compound  functional  remark  Eth (thermochemical, 0 K) [eV]
gas-phase dissociative electron attachment e⁻ + AlMe(OEt) → AlMe + OEt⁻  ωB97M-V//ωB97X-D3(BJ)  not checked against measurements  1.61
the gas-phase dissociative electron attachment e⁻ + MoF2Cl4 → MoF2Cl3 + Cl⁻  r²SCAN-D4//ωB97X-D3(BJ)  not checked against measurements  -1.66
gas-phase dissociative ionization e⁻ + GeHMe2Cl → GeHMe2 + Cl⁺ + 2 e⁻  CCSD(T)//ωB97X-D3(BJ)  not checked against measurements  17.28
gas-phase ion-pair dissociation e⁻ + MoSCl2 → MoSCl⁺ + Cl⁻ + e⁻  ωB97M-V//ωB97X-D3(BJ)  not checked against measurements  8.78